Computed values

Rb3V5O14 (No. 157) (for T = 300 K) was studied in r2SCAN, where its percentage contribution of four-phonon processes to the scattering of heat-carrying phonons equals 15 and its Wigner coherence term as a percentage of total κL equals 47.
K2Ni(CO3)2·4H2O (No. 14) (for T = 300 K) was studied in r²SCAN+U+rVV10, where its percentage contribution of four-phonon processes to the scattering of heat-carrying phonons equals 10 and its Wigner coherence term as a percentage of total κL equals 36.
Within r2SCAN, Na2CN2 (No. 12) (for T = 300 K) is found to have a percentage contribution of four-phonon processes to the scattering of heat-carrying phonons of 21 and a Wigner coherence term as a percentage of total κL of 4.
Within r2SCAN, LiH2C5O4 (No. 2) (for T = 300 K) is found to have a percentage contribution of four-phonon processes to the scattering of heat-carrying phonons of 16 and a Wigner coherence term as a percentage of total κL of 15.
Within r2SCAN, Na2Mg2FeH8 (No. 55) (for T = 300 K) is found to have a percentage contribution of four-phonon processes to the scattering of heat-carrying phonons of 16.
Ge3N4 (No. 220) (for T = 300 K) was studied in r2SCAN, where its percentage contribution of four-phonon processes to the scattering of heat-carrying phonons equals 3 and its Wigner coherence term as a percentage of total κL equals 1.
Within r2SCAN, BiTa7O19 (No. 188) (for T = 300 K) is found to have a percentage contribution of four-phonon processes to the scattering of heat-carrying phonons of 19 and a Wigner coherence term as a percentage of total κL of 46.
MgCN2 (No. 166) (for T = 300 K) was studied in r2SCAN, where its percentage contribution of four-phonon processes to the scattering of heat-carrying phonons equals 15 and its Wigner coherence term as a percentage of total κL equals 1.
Within r²SCAN+rVV10, Sn(NH2)2F2 (No. 12) (for T = 300 K) is found to have a percentage contribution of four-phonon processes to the scattering of heat-carrying phonons of 12 and a Wigner coherence term as a percentage of total κL of 2.
Within r2SCAN, monoclinic BaCO3 (for T = 300 K) is found to have a percentage contribution of four-phonon processes to the scattering of heat-carrying phonons of 11 and a Wigner coherence term as a percentage of total κL of 6.
Within r2SCAN, Na2BSO4F3 (No. 2) (for T = 300 K) is found to have a percentage contribution of four-phonon processes to the scattering of heat-carrying phonons of 16 and a Wigner coherence term as a percentage of total κL of 31.
Ba2BN2F (Pnma) (at 300 K) was studied in r2SCAN, where its percentage contribution of four-phonon processes to the scattering of heat-carrying phonons equals 11 and its Wigner coherence term as a percentage of total κL equals 12.
Sm2Zn(SO4)2(TeO3)2 (P-1) (at 300 K) was studied in r2SCAN, where its percentage contribution of four-phonon processes to the scattering of heat-carrying phonons equals 7 and its Wigner coherence term as a percentage of total κL equals 12.
Ce2(CN2)NCl (No. 65) (for T = 600 K) was studied in r2SCAN, where its percentage contribution of four-phonon processes to the scattering of heat-carrying phonons equals 18 and its Wigner coherence term as a percentage of total κL equals 22.
CuZn(OH)3Cl (No. 11) (for T = 300 K) was studied in r²SCAN+rVV10, where its percentage contribution of four-phonon processes to the scattering of heat-carrying phonons equals 11 and its Wigner coherence term as a percentage of total κL equals 7.
Ca4TbO(BO3)3 (No. 8) (for T = 300 K) was studied in r2SCAN, where its percentage contribution of four-phonon processes to the scattering of heat-carrying phonons equals 25 and its Wigner coherence term as a percentage of total κL equals 35.